Calculated properties

Formula & System & Theory & Remark & Computed gap of the cell at Γ (before the molecule comes) [eV] & Computed gap of the cell at Γ (with the molecule beside it, before it reacts) [eV] & Computed gap of the cell at Γ (at the transition state) [eV] & Computed gap of the cell at Γ (in the product) [eV] \\
\hline
Si$_{28}$B$_{24}$N$_{54}$C$_8$H$_{10}$ model of amorphous SiBCN with 8 at.% hydrogen & reaction Si-N + CH3OH → Si-OCH3 + H-N of one molecule with one Si-N bond, single typical site: bond length 1.78 Å, Si under attack with 4 N neighbors, departing N with 3 Si neighbors and angles to the bond of 111° and 122° & PBE0-D3(BJ) on r²SCAN+rVV10 geometries & the glass is a bond-switching model; this glass's gap and easiest reactions may be those of defects & 4.30 & 4.36 & 4.34 & 4.30 \\